Calculated properties

AlH(CH3)2(ad) → Al(CH3)2(ad) + H(ad) on Al/Ir-terminated IrAl(110) precovered with 9.8 × 10¹⁴ F atoms/cm², 1.02 nm² cell; r²SCAN+rVV10//rev-vdW-DF2 (remark: the same calculation in rev-vdW-DF2 missed its lab check on clean surfaces' barriers; the surface itself rearranges; the layer rearranges into a higher form than its reference, and a lower one may exist; an adsorbed state may be short-lived; it may split as it lands; the layer has a lower arrangement that the search missed; the saddle has no imaginary mode on a rigid slab; the search may have missed a lower arrangement of the layer; may include a further rebuilding of the surface); E_a from the adsorbed reactant 0.37 eV
individual H atom on the (0001) surface of Re; transition-state theory on PBEsol with r²SCAN+rVV10's prefactor (remark: the same calculation in r2SCAN+rVV10 missed its lab check on barriers); hopping rate per path in the easiest direction at 25 °C 5.6e+09 s⁻¹; hopping rate per path in the easiest direction at 100 °C 2.8e+10 s⁻¹; hopping rate per path in the easiest direction at 250 °C 1.8e+11 s⁻¹; hopping rate per path in the easiest direction at 400 °C 5e+11 s⁻¹
gaseous GaH2Ph, name: dihydrido(phenyl)gallium; binary-encounter-Bethe (BEB) theory on G0W0 levels//ωB97X-D3(BJ) (remark: not checked against measurements); 70 eV total electron ionisation (EI) cross-section 18.1 Å²; 100 eV total electron ionisation (EI) cross-section 17.5 Å²; 200 eV total electron ionisation (EI) cross-section 13.9 Å²; 500 eV total electron ionisation (EI) cross-section 8.31 Å²; 1000 eV total electron ionisation (EI) cross-section 5.12 Å²
Mo2C [Pbcn], Os replacing Mo, rich limits set by the pure elements or spontaneous vacancies, ignoring other compounds; PBEsol on r²SCAN geometries (remark: not checked against measurements); solution energy of Os under Mo-rich conditions, relative to bulk Os 1.19 eV; solution energy of Os under C-rich conditions, relative to bulk Os 0.89 eV
amorphous In-Ga-Zn oxide (In:Ga:Zn = 1:2:1), O atom (bonded to 1 In, 1 Ga and 2 Zn; 3.94 Å from the defect) at interstitial H (charge -1; as H on metal; nearest metals Ga at 1.6 Å, Ga at 2.7 Å, Zn at 2.7 Å, Zn at 3.0 Å and Zn at 3.3 Å); HSE06 on r²SCAN geometries (remark: such values missed their lab check; a learned potential made the glass; usually not the lowest form at this charge); electric quadrupole coupling constant C_Q of the O-17 nucleus -3.05 MHz
bare wurtzite ZnO(10-10), ordered monolayer of the thiol C7H8S (R-SH → RS* + H*, R = benzyl, H* on a surface anion), 2.39 molecules per nm², 2 per cell; rev-vdW-DF2 (remark: this kind of calculation missed its lab check); z_max(molecules) − z_max(uncoated surface), excluding H atoms 4.3 Å
In-Ga-Zn oxide (amorphous, 2:3:1 metal atomic ratio), O atom (bonded to 2 In and 1 Zn; to 3 In without the defect; 1.66 Å from the defect) at interstitial H (charge -1; as a hydroxyl; nearest metals Zn at 2.2 Å, In at 2.4 Å, In at 2.6 Å, In at 2.8 Å and Ga at 3.3 Å); LAK on r²SCAN geometries (remark: such values missed their lab check; a learned potential made the glass; metals trap two of the electrons, and in HSE06 such forms are almost never as stable as charge +1); electric quadrupole coupling constant C_Q of the O-17 nucleus 4.09 MHz
Ag at the coincidence interface between Ru(0001) and β-Si3N4(0001), one solute atom per 1.58 nm², matched at 25:3 surface cells, rotated by 30°, Si3N4 strained by 2.6% and 2.6%; RPBE (remark: the same calculation in r2SCAN missed its lab check; an idealized interface, with no sites tried inside the Si3N4; the fracture surfaces are metastable; includes a transfer of charge that parted faces wouldn't have); Rice-Wang strengthening energy per solute atom (positive = strengthening, negative = embrittling), solute remaining on the Si3N4 surface 0.20 eV
aqueous reaction S(O)2(OH)(OOH) + H16Si10 (SMILES [SiH2]1[SiH]2[SiH2][SiH]3[SiH2][SiH]1[SiH2][SiH]([SiH2]2)[SiH2]3) → H16OSi10 (SMILES O1[SiH2][SiH]2[SiH2][SiH]3[SiH2][SiH]1[SiH2][SiH]([SiH2]2)[SiH2]3) + H2SO4, undissociated molecules at 1 mol/L in pure water, no explicit solvent; PBE0-D3(BJ)/SMD//B3LYP-D4 (remark: checked against only a few measurements); free energy of reaction ΔG_r (T = 25 °C) -460.4 kJ mol⁻¹
fluorite CaF2, Sc–vacancy pair moving on the Ca sublattice, path: the lowest for long-range travel, charge -1; DFT-r2SCAN (remark: not checked against measurements); activation barrier for hopping 2.26 eV; activation volume for migration (positive when the barrier increases with pressure) 20.3 Å^3; lowest slope of migration energy vs. tensile biaxial strain in the (001) plane among hop orientations -196 meV/%; highest slope of migration energy vs. tensile biaxial strain in the (001) plane among hop orientations -110 meV/%; min. dE_m/dε over orientations (uniaxial stress ∥ [110], tensile ε > 0) -83 meV/%; maximum strain derivative of the migration barrier over orientations, uniaxial stress along [110] (tensile strain positive) 25 meV/%
single Ir adatom at a triangular-microfacet step edge (B step) on the (0001) face of Os; transition-state theory on PBEsol with r²SCAN+rVV10's prefactor (remark: the same calculation in r2SCAN+rVV10 missed its lab check on barriers); Γ_hop per path for step descent at 25 °C 1.7e+07 s⁻¹; Γ_hop per path for step descent at 100 °C 1.6e+08 s⁻¹; Γ_hop per path for step descent at 250 °C 2.1e+09 s⁻¹; Γ_hop per path for step descent at 400 °C 8.8e+09 s⁻¹
zinc-blende GaP [F-43m], Cd on Ga's site next to a vacancy of P, charge +1, spin 1/2, about Cs symmetry; PBEsol on HSE06 geometries (remark: this charge is never the stable one); N↑ − N↓ summed over all Cd atoms 0.12 electrons; N↑ − N↓ summed over all Ga atoms 0.59 electrons; N↑ − N↓ summed over all P atoms 0.29 electrons
the reaction SiI2CH3* → SiICH3* + I* on Si/Ti-terminated Ti5Si3(0001); harmonic transition-state theory on RPBE//rev-vdW-DF2 (remark: the program warned about an electronic state; no saddle was found on the path); lg(k_fwd/s⁻¹) at 200 °C 7.3; lg(k_fwd/s⁻¹) at 300 °C 8.5; lg(k_fwd/s⁻¹) at 400 °C 9.4; common logarithm of the rate constant of the back reaction in s⁻¹ per site, at 300 °C and unit coverages -1.3
interstitial O near the interfaces of the HfO2/SiO2 stack on Si(110), 4.1 Å into the amorphous HfO2 from interface 3, the second interface of SiO2 with HfO2, bonded to 2 Hf + 1 O at charge 0, bonded to 3 Hf at charge -2; DFT-r2SCAN (remark: one site in one model; shallow levels aren't counted; the defect moves or rebonds away from this site; its depth differs with its charge); stable defect charge state q from VBM to CBM of Si -2 e
rhombohedral BaTiO3, Y replacing Ba; r²SCAN with HSE06 band edges (remark: a further charge may be stable; this method missed its lab check); highest stable charge state 1 e; q_min (lowest stable charge state) 0.00 e
step C2H5* → CH3* + CH2* on the (131) surface of C54-TiSi2 (a < b < c) with Si/Ti termination; rev-vdW-DF2 (remark: not checked against measurements); energy of reaction with all species adsorbed separately -0.11 eV
amorphous HfO2 bearing 6.7 OH groups per square nanometer, C atom (bonded to 3 H and C; one of 3 alike) of intact adsorbed tBuCOOH, coverage 0.84 per nm²; PBEsol ΔSCF on r²SCAN+rVV10 geometries (remark: not checked against measurements; one small patch, and a learned potential made the glass; at best metastable, as a reacted form is lower); core-level C 1s binding-energy shift (relative to C bonded to 3 H and C in gaseous tBuCOOH, a mean over 3 such atoms) -1.07 eV
ordered In0.5Al0.5P [P-4m2], W replacing In; r²SCAN with HSE06 band edges (remark: such peaks were too low in GaN); peak photon energy emitted if hole capture by the 0 charge state is radiative 1.32 eV
gas-phase abstraction ScCp2Cl + CH3 → ScCp2 + CH3Cl; transition-state theory with Eckart tunneling on PW6B95-D3(BJ)//ωB97X-D3(BJ) (remark: not checked against measurements); common logarithm of the high-pressure limiting rate coefficient in cm³ molecule⁻¹ s⁻¹ at 100 °C -27.3; common logarithm of the high-pressure limiting rate coefficient in cm³ molecule⁻¹ s⁻¹ at 200 °C -23.9; common logarithm of the high-pressure limiting rate coefficient in cm³ molecule⁻¹ s⁻¹ at 300 °C -21.9; common logarithm of the high-pressure limiting rate coefficient in cm³ molecule⁻¹ s⁻¹ at 400 °C -20.6
ScAl7N8 [Cm], Li on Sc's site, an ordered alloy, in the growth that favours it most, with chemical potentials relative to the elements of -0.56 eV for Li and -3.33 eV for Sc; r²SCAN with HSE06 band edges (remark: the host itself is unstable; the chemical potentials are unsure; not checked against measurements); formation energy E_f of the defect with charge +3 for a Fermi level at the top of the valence band 2.19 eV; formation energy E_f of the defect with charge +2 for a Fermi level at the top of the valence band 2.55 eV; formation energy E_f of the defect with charge +1 for a Fermi level at the top of the valence band 3.42 eV; formation energy E_f of the defect with charge 0 for a Fermi level at the top of the valence band 3.14 eV; formation energy E_f of the defect with charge -2 for a Fermi level at the top of the valence band 6.82 eV; E_form (E_F at midgap) 1.47 eV
Si0.5Ge0.5(100), dimers OH-terminated on Si and H-terminated on Ge, alternating sides along the row, loss peak (mostly the O-H stretch of OH bonded to Si) in the infrared difference spectrum (after less before, reacting groups only, field normal to the surface, 20 cm-1 line width) of the step O-H* + MoO2Cl2 → O-MoO2Cl* + HCl, 1.2 nm² cell; r²SCAN+rVV10 (remark: not checked against measurements; one random arrangement of the alloy; the product may have lower forms); loss of infrared intensity per cell, expressed as that of a single line of equal height 44 km/mol
the reaction RuH(PF3)* → Ru(PF3)* + H* on Al/Ru-terminated RuAl(110); optB88-vdW//rev-vdW-DF2 (remark: this method puts whole depositions too far uphill; a ligand is bound by another atom than usual); energy of reaction with all species adsorbed separately 0.29 eV
amorphous In-Ga-Zn oxide (In:Ga:Zn = 1:1:2), Zn atom (bonded to 4 O; 2.74 Å from the defect) at an O vacancy holding two H (charge 0; as two H on metals; the missing O was bonded to 2 In and 2 Zn; nearest metals Zn at 1.8 Å, In at 2.2 Å, In at 2.4 Å, Zn at 2.6 Å and Ga at 3.3 Å); DFT-r2SCAN (remark: such values missed their lab check; a learned potential made the glass; the sign means little, as η is near 1); ⁶⁷Zn NQCC (C_Q) 23.1 MHz; electric field gradient asymmetry parameter 0.96
hexagonal ZnO (P63mc) with V substituting for 6.25% of the Zn atoms (2.6×10²¹ cm⁻³), periodic array of neutral dopants, at the undoped r2SCAN lattice, no spin-orbit coupling; TASK on r²SCAN geometries (remark: not checked against measurements; dopant states pin the Fermi level, so the carrier count is an estimate); V character of the CBM 1.7 %; E_c(minority spin) − E_c(majority spin) 0.096 eV